Computed values

silicon monovacancy near the interface of Al$_{2}$O$_{3}$ with the (001) face of silicon, interface 1: upper (001) face of Si next to Al$_{2}$O$_{3}$, distance into Si: 8.6 Å, site coordination: 4 Si; HSE06 (remark: one site in one model; a nearby site is lower; a lower state of another sort isn't counted; this method missed its lab check); vertical level above valence band of Si (charge +1 to 0): 0.34 eV; relaxation energy after the vertical transition (charge +1 to 0): 0.15 eV; mass-weighted displacement ΔQ between the charge states (+1/0): 5.9 amu^½ Å
pristine CoO(100) surface, reaction Co* + 2 HCl(g) + 2 NH3(g) → Co vacancy holding 2 H + CoCl2(NH3)2(g) at a top Co atom (originally bonded to 5 O), simulation cell with a 1.42 nm² cross-section parallel to the surface; RPBE//r2SCAN+rVV10 (remark: not checked against measurements; a structure isn't fully relaxed; another spin state is close in energy); overall reaction energy per atom removed: -2.28 eV
amorphous Ga-Zn oxide (Ga:Zn = 2:1), Ga atom (bonded to 4 O and 1 H; to 4 O without the defect; 1.75 Å from the defect) at an O vacancy holding one H (charge -1; as H on metal; the missing O was bonded to 2 Ga and 2 Zn; nearest metals Ga at 1.8 Å, Zn at 2.1 Å, Zn at 2.1 Å, Ga at 2.4 Å and Ga at 3.3 Å); LAK on r2SCAN geometries (remark: such values missed their lab check; a learned potential made the glass; metals trap two of the electrons; includes a lasting rearrangement of the glass); quadrupole coupling C_Q of ⁷¹Ga: 6.6 MHz
glassy Al$_{3}$O$_{3}$N, reaction Al-N + NH3 → Al-NH2 + H-N of one molecule with one Al-N bond, local geometry of one 2.04 Å bond selected for an energetically low transition state: target Al linked to 1 O and 3 N, outgoing N to 4 Al with back bonds at 107°, 110° and 112° to the reacting bond; PBE0-D3(BJ) on r2SCAN+rVV10 geometries (remark: not checked against measurements; a learned potential made the glass; other bonds change too; the search is unsure in glasses with a metal); energy of the molecule beside the bond before it reacts (relative to the free gas and the empty glass): 0.88 eV
aqueous cleavage of the Si-O bond of Si(NH2)(OH)2-OSiH3 (a cluster model of silicon oxynitride) by HO2⁻ (keeping its O-O bond), associative attack at 1 molar etchant, with 3 more water molecules included explicitly; PBE0-D3(BJ)/SMD//B3LYP-D4 (remark: this method missed its lab check); Gibbs energy barrier at 25 °C (largest rise from the reactants or any minimum reached first): 51.7 kJ/mol; log10 of the Eyring rate per bond in s⁻¹ (25 °C, 1 mol/L of etchant): 3.7
substitutional Ga at the Ni site 5.0 Å below the Ni/Si-terminated NiSi(010) surface, axis convention b < a < c; RPBE on rescaled rev-vdW-DF2 geometries (remark: the same calculation in rev-vdW-DF2 missed its lab check on pure metals); substitution energy (Ga taken from gaseous GaH3 minus 3/2 H2, Ni returned to ferromagnetic solid Ni): 1.22 eV
amorphous In-Ga-Zn-O (In:Ga:Zn = 2:1:3), O atom (bonded to 1 In, 1 Ga and 2 Zn; 2.46 Å from the defect) at an O vacancy with one H 2.6 Å away (charge -1; as H on metal; the missing O was bonded to 3 In and 1 Zn; the metals nearest to the vacant site are In at 1.8 Å, Zn at 2.3 Å, In at 2.3 Å, In at 2.6 Å and Zn at 2.8 Å); LAK on r2SCAN geometries (remark: such values missed their lab check; a learned potential made the glass; it may ionize in a larger cell; metals trap two of the electrons, and in HSE06 such forms are almost never as stable as charge +1); quadrupole coupling C_Q of ¹⁷O: 2.94 MHz
the gas-phase protolysis TiF4 + CH3C(O)OH → Ti(CH3C(O)O)F3 + HF; CCSD(T)//ωB97X-D3(BJ) (remark: the same calculation in ωB97M-V missed its lab check on activation energies; the saddle lies below the separated products; its basis overbinds saddles with such heavy atoms, so the barrier is probably too low); activation enthalpy at 298 K (from separated reactants, singlet path): 7.6 kJ/mol
the reaction CHC* → C2* + H* on Si/Ti-terminated C54-TiSi2(131) (axes a < b < c); r2SCAN+rVV10//rev-vdW-DF2 (remark: the same calculation in rev-vdW-DF2 missed its lab check); activation barrier from the adsorbed reactant: 0.99 eV
amorphous In-Zn oxide (In:Zn = 1:2), Zn atom (neighbours O at 1.93, 1.99, 2.15 and 2.38 Å; H at 1.68 Å; nearest metal Zn at 2.62 Å; 1.68 Å from the defect) at an O vacancy holding two H (charge 0; as two H on metals; the missing O was bonded to 2 In and 2 Zn; nearest metals In at 2.1 Å, Zn at 2.2 Å, Zn at 2.4 Å, In at 2.8 Å and Zn at 3.0 Å); r²SCAN (remark: not checked against measurements; a learned potential made the glass; includes a lasting rearrangement of the glass; with the core hole its sign may differ); initial-state Zn 1s binding-energy shift (relative to its element's mean in the defect-free film): 0.50 eV; initial-state Zn 1s binding-energy shift (relative to the same atom without the defect): 0.47 eV
reaction Cu(hfac)(cod)* → Cu(cod)* + hfac* on Al-terminated θ-CuAl2(001) precovered with 15.9 Al per nm², 1.83 nm² cell, cod: 1,5-cyclooctadiene, hfac: hexafluoroacetylacetonate; r2SCAN+rVV10//rev-vdW-DF2 (remark: the same calculation in rev-vdW-DF2 missed its lab check on clean surfaces' barriers; the saddle has no imaginary mode on a rigid slab); energy of the transition state relative to the gas-phase reactant: -2.92 eV
α-AlF$_{3}$(01-12) with a single AlF$_{3}$ ad-unit, reaction Al* + F* + Htfac(g) → Al(tfac)* + HF(g) (tfac = trifluoroacetylacetonate) at the added Al atom (originally bonded to 5 F), simulation cell with a 1.92 nm² cross-section parallel to the surface; rev-vdW-DF2//r2SCAN+rVV10 (remark: not checked against measurements; a state may be metastable); reaction energy of the ligand's uptake: -0.44 eV